DFT results

Formula & Case & Method & Remark & Defect level (+3/+2) above E_V of a-Al₂O₃ [eV] \\
\hline
O-vacancy complex with 2 N in place of 2 neighboring O, near the interface between amorphous Al₂O₃ and the amorphous SiO₂ beneath it & 0.6 Å into the a-Al₂O₃ from interface 1 & r²SCAN & one site in one model; a metastable level in HSE06; the glass itself may hold the carrier; involves a charge at which two N have bonded as N2 or its anion; the defect moves or rebonds away from this site; a nearby site is lower; a lower state of another sort isn't counted; includes a wider rearrangement of the stack; an unsure charge correction; the same calculation in HSE06 missed its lab check & 0.81 \\